Computed values

- PdRu4Y5 in P4/mmm: r²SCAN bulk elastic modulus 114 GPa
- FeCoB2 in Pmn21: r²SCAN bulk elastic modulus 263 GPa